otherwise H-covered Si(001)-2×1, band of the symmetric Ge-H stretch of GeH3 bonded to Ge (2 modes per cell) at the reacting site after the step Ge2H6(g) → GeH3* + GeH3* (at neighbouring atoms of two dimers in one row (bare Ge and bare Ge)), 2.4 nm² cell by rev-vdW-DF2 (remark: the product may have lower forms) -> ⟨d⟩ of the stretching bonds 1.542 Å
α-cristobalite SiO₂(101) surface with 4.9 single silanol groups per nm², band of the Si-O stretch of OH bonded to Si (mixed with the bend of OH bonded to Si; motion of the slab's own bonds; the lower in wavenumber of 2 such; 2 modes per cell) at the reacting site before the step O-MoCl4* + H2O → O-MoCl3(OH)* + HCl (earlier: MoCl5 binds at O-H and loses Cl as HCl), 1.6 nm² cell by DFT-PBEsol -> ⟨d⟩ of the stretching bonds 1.637 Å